Computed values

hexagonal Hf5ZrN6 [P-6m2, #187], (11-20) plane strained biaxially by -3.6% by PBE => unit-cell parameter a 3.089 angstrom, lattice constant c 15.77 angstrom, volumetric mass density 13.24 g cm⁻³, average nearest-neighbor distance 2.192 angstrom, shortest Zr–X distance (X in the first shell) 2.214 angstrom, first-shell Zr bond distance (max.) 2.271 angstrom
rhombohedral Au6CdZrSe6 [R3, #146], under 6 GPa by PBEsol => unit-cell parameter a 7.037 angstrom, volumetric mass density 11.10 g cm⁻³, average nearest-neighbor distance 2.598 angstrom, shortest Zr–X distance (X in the first shell) 2.679 angstrom, first-shell Zr bond distance (max.) 3.003 angstrom, change in cell volume -18.00 %
Nd2NiO4 [Fmmm], at 10 GPa by PBEsol => unit-cell parameter a 5.174 angstrom, b 5.224 angstrom, lattice constant c 12.01 angstrom, volumetric mass density 8.413 g cm⁻³, average nearest-neighbor distance 2.032 angstrom, shortest Nd–X distance (X in the first shell) 2.236 angstrom
Ge5SiN8 [Pm], -1% biaxial strain in the (100) plane by PBEsol => unit-cell parameter a 8.004 angstrom, b 3.024 angstrom, lattice constant c 7.908 angstrom, volumetric mass density 5.014 g cm⁻³, average nearest-neighbor distance 1.800 angstrom, shortest N–X distance (X in the first shell) 1.734 angstrom
trigonal zinc silicon nitride (ZnSiN2) [P3m1, #156], (0001) plane strained biaxially by +2.4% by PBEsol => unit-cell parameter a 3.117 angstrom, lattice constant c 5.154 angstrom, volumetric mass density 4.652 g cm⁻³, average nearest-neighbor distance 1.797 angstrom, shortest N–X distance (X in the first shell) 1.663 angstrom, first-shell N bond distance (max.) 2.093 angstrom
Ba2CeZrO6 [P4/mmm], +1.2% uniaxial strain along [110] by PBEsol => unit-cell parameter a 6.124 angstrom, lattice constant c 4.286 angstrom, volumetric mass density 6.220 g cm⁻³, average nearest-neighbor distance 2.295 angstrom, shortest Ba–X distance (X in the first shell) 3.036 angstrom, first-shell Ba bond distance (max.) 3.062 angstrom
monoclinic Sr3ScMnO6 [C2/c, #15] by PBE+U => unit-cell parameter a 9.096 angstrom, b 9.823 angstrom, lattice constant c 6.956 angstrom, angle between the a and c axes of the conventional cell 93.30 degrees
Sb2TaNbS8, sheet by PBE => unit-cell parameter a 7.259 angstrom, b 13.12 angstrom, average nearest-neighbor distance 2.500 angstrom, height difference Δz between the highest and lowest atoms 2.898 angstrom, shortest Ta–X distance (X in the first shell) 2.445 angstrom, first-shell Ta bond distance (max.) 2.501 angstrom